Simulation summary

formula  space group  system  method  remark  result  observed
ordered Ta0.75Nb0.25P  Pmm2, no. 25  -  GAM  -  DOS near EF (about ±0.4 eV) 0.179 states/eV per atom  -
Mo3Nb2  P4/mmm, no. 123  -  PET-OMAD-S (machine-learned potential)  -  elastic tensor component C44 50.64 GPa; νH 0.357; longitudinal sound velocity vl (polycrystalline) 5.564 km s⁻¹; transverse elastic wave velocity in the polycrystal 2.624 km s⁻¹; Debye temperature from elastic wave velocities 348.2 K  Nb0.4Mo0.6 (alloy, bcc, Im-3m): Debye temperature 429 K (calorimetric)
Pd2RbCs3H8  P-4, no. 81  -  r2SCAN meta-GGA  -  Debye temperature from elastic wave velocities 141.3 K  -
In3Ga2P3Sb2  Cm  -  HISS  doubtful  directional harmonic mean hole mass ⟨1/mh*⟩⁻¹ 0.157 m_e  -
AgCu4Al2  I4/mmm  -  r2SCAN+D3(BJ)-ATM  -  DOS near EF (about ±0.2 eV) 0.241 states/eV per atom  -
La8PtAs3Te4  R-3m  neutral As vacancy, 32-atom cell  TM  -  DOS near EF (about ±0.4 eV) 0.677 states/eV per atom  -
PdMoTiZr(110) slab  F-43m, no. 216  6.8 Å thick film  r2SCAN+SOC  -  vacuum work function 4.32 eV  -
GaCr4(101) slab  I4/m, no. 87  7.9 Å thick film  DFT (PBEsol)  -  vacuum work function 3.82 eV  -
Hf4FePt  P4/mcc  -  r2SCAN meta-GGA  -  unit-cell parameter a 6.373 Å; c 5.607 Å  -
PtIrBa6(11-20) slab  R-3, no. 148  11.4 Å thick film  DFT (PBEsol)  -  vacuum work function 2.24 eV  -
ZnCuBa2  P63/mmc, no. 194  -  r2SCAN meta-GGA  -  DOS near EF (about ±0.2 eV) 0.860 states/eV per atom  -
rocksalt yttrium phosphide  -  S on the P site (SP), 1-in-16 replacement  LAK  -  DOS near EF (about ±0.4 eV) 0.106 states/eV per atom  -
Rh4TiMg3  R-3m, no. 166  neutral Rh on the Ti site (RhTi), 32 atoms per supercell, pure elements as reference  r2SCAN meta-GGA  -  E_f 3.20 eV  -
Ga3PdSr3  P-1, no. 2  neutral interstitial H atom (H(i)), calculated in a cell of 28 atoms  r2SCAN+SOC  -  DOS near EF (about ±0.4 eV) 0.640 states/eV per atom  -
Ga8Ni4Ca  C2/m, no. 12  Zn on the Ni site (ZnNi), 1-in-8 replacement  BEEF-vdW  -  DOS near EF (about ±0.4 eV) 0.347 states/eV per atom  -
CdZnLi2Rb2Se4  C222, no. 21  -  HSE06 hybrid DFT  -  CBM effective mass 0.21 m_e  -
In2Ti2N(10-11) slab  R-3m, no. 166  10.8 Å thick film  r2SCAN meta-GGA  -  surface energy γ 1.69 J/m^2  -
AgSrGe3(100) slab  I4mm, no. 107  6.8 Å thick film  PBEsol+D3(BJ)  -  calculated energy gap 0.00 eV  -
Ga2InBa5  Fmmm, no. 69  Zn on the Ga site (ZnGa), 1-in-8 replacement  SevenNet-l3i5 (machine-learned potential)  -  substitution energy E_sub 0.41 eV  -
MgZnSe2  Pmc21  (010) surface, 21.3 Å film  WC  -  E_vac − E_VBM 5.87 eV  -
Sc4SiTe3  I4/mmm, no. 139  P on the Te site (PTe) (site 1 of 2), 1-in-15 replacement  DFT-LDA  -  DOS near EF (about ±0.4 eV) 0.456 states/eV per atom  -
Co4Rh7RuMo4  Fmm2, no. 42  -  DFT (PBEsol)  -  longitudinal sound velocity vl (polycrystalline) 6.689 km s⁻¹; transverse elastic wave velocity in the polycrystal 3.757 km s⁻¹; Debye temperature from elastic wave velocities 529.5 K  -
Fe2CuS3  Pnma, no. 62  neutral interstitial H atom (H(i)), calculated in a cell of 24 atoms  DFT (PBEsol)  doubtful  greatest distance moved by any host atom 0.085 Å  -
Pt2Pd  I4/mmm  Ni substituting for Pt, 1 in 18  DFT (PBEsol)  doubtful  net magnetic moment of the simulation cell (spin only) 1.743 μB  -
Sn3ZrSSe7  P1, no. 1  neutral Sn self-interstitial (Sn(i)), 24 atoms per supercell, pure elements as reference  DFT-LDA  doubtful: it includes the strain energy of another functional's geometry  E_f -0.85 eV  -
HfCu2As2  P-3m1, no. 164  -  DFT (PBEsol)  -  atomic volume 16.7 Å³ per atom  -
Sn2In(001) slab  I4/mmm, no. 139  14.7 Å thick film  DFT-LDA  doubtful  DOS near EF (about ±0.2 eV) 0.635 states/eV per atom  -
MoGeO4  I41md, no. 109  -  DFT (PBEsol)  -  DOS near EF (about ±0.4 eV) 0.342 states/eV per atom; spin polarisation near the Fermi level 6.38 %; largest single-site spin moment (m_max) 0.939 μB  -
La3NPBi(010) slab  P21/m, no. 11  8.6 Å thick film  r2SCAN meta-GGA  -  mean NN distance 2.567 Å; film thickness t from the outermost nuclear positions 6.457 Å; minimum atomic pair distance r_min 2.147 Å  -
PbSrSe2(110) slab  P4/mmm, no. 123  12.3 Å thick film  DFT (PBEsol)  doubtful  surface energy γ 0.22 J/m^2  -
hexagonal tantalum disilicide  -  La on the Ta site (LaTa), 1-in-18 replacement  vdW-DF-cx  -  DOS near EF (about ±0.4 eV) 0.296 states/eV per atom  -
Al2AgZr2  P4/mbm, no. 127  -  HSE06 hybrid DFT  doubtful: it includes the strain energy of another functional's geometry  E_f -0.42 eV per atom  -